With PBEsol on r2SCAN+rVV10 geometries, we obtain for a free-standing (111) film of 2 cation layers cut from monoclinic (P21/c) HfO2 (with 4 H2O taken up on each face per 49 Å² cell) (remark: not checked against measurements; sensitive to the arrangement of H) an unsigned vacuum potential jump ΔV_vac between opposite faces of 0.01 eV. Calculations on an antipolar o-ZrO2 (100) film (Pbca, freestanding, 6 cation layers thick) (indexed in a 10.1 × 5.3 × 5.1 Å basis, double-sided HCl adsorption, 1 per side per 27 Å² cell) with PBEsol on r2SCAN+rVV10 geometries (remark: not checked against measurements; sensitive to the arrangement of H) yield an unsigned vacuum potential jump ΔV_vac between opposite faces of 0.00 eV. With r2SCAN+rVV10, we obtain for a freestanding Hf0.5Zr0.5O2 membrane with (010) faces and 6 cation layers, derived from the monoclinic P21/c polymorph (Hf and Zr on alternating planes, each surface covered with 2 NH3 per 27 Å² cell) (remark: not checked against measurements; sensitive to the arrangement of H) an unsigned vacuum potential jump ΔV_vac between opposite faces of 0.08 eV and a Δ(E_vac − E_VBM) relative to the bare film (bulk VBM, mean of the two faces) of -3.40 eV.